Computed values

Q: What does PET-MAD-S 1.6 (machine-learned potential) give for In3Al2P4Sb (R3m)?
A: The lowest ω_opt(Γ) (< 0 if imaginary) is 38.41 cm^-1, the directionally averaged lattice thermal conductivity κ_L at room temperature is 27.16 W/(m·K), the in-plane (⊥ c) lattice thermal conductivity at room temperature is 30.83 W/(m·K), the lattice thermal conductivity parallel to c (300 K) is 19.83 W/(m·K) and the mean κ_lat of the monoisotopic crystal at room temperature is 27.39 W/(m·K).

Q: What does HSE06 give for trigonal CsScCdCl₆ (P312)?
A: The lowest ω_opt(Γ) (< 0 if imaginary) is 43.80 cm^-1.

Task: estimate the LDA result for Rb3TeF (Pm-3m) (+2% biaxial strain in the (001) plane).
Answer: lowest ω_opt(Γ) (< 0 if imaginary) 46.11 cm^-1

Task: estimate the PBEsol result for CsLaTe2 (R-3m).
Answer: lowest ω_opt(Γ) (< 0 if imaginary) 51.63 cm^-1, ε_∞ (isotropic average) 6.343, directionally averaged lattice thermal conductivity κ_L at room temperature 1.660 W/(m·K), in-plane (⊥ c) lattice thermal conductivity at room temperature 1.810 W/(m·K), lattice thermal conductivity parallel to c (300 K) 1.360 W/(m·K) and mean κ_lat of the monoisotopic crystal at room temperature 1.664 W/(m·K)

Q: What does PBEsol give for orthorhombic BaMgAg₂Ga (Imm2)?
A: The lowest ω_opt(Γ) (< 0 if imaginary) is 70.11 cm^-1, the electron-phonon coupling parameter is 0.569 and the average distance an electron travels between collisions at room temperature is 4.654 nm.

Task: estimate the r2SCAN result for scheelite-type calcium molybdenum oxide (I4₁/a) (+1.5% [110] uniaxial strain).
Answer: lowest ω_opt(Γ) (< 0 if imaginary) 115.3 cm^-1

Q: What does HSE06 give for monoclinic InAl₃N₃As (Pm) (at a pressure of 4 GPa)?
A: The lowest ω_opt(Γ) (< 0 if imaginary) is 81.21 cm^-1.

Task: estimate the r2SCAN result for MgPtAgIn (F-43m).
Answer: lowest ω_opt(Γ) (< 0 if imaginary) 82.25 cm^-1, electron-phonon coupling parameter 0.395 and average distance an electron travels between collisions at room temperature 14.74 nm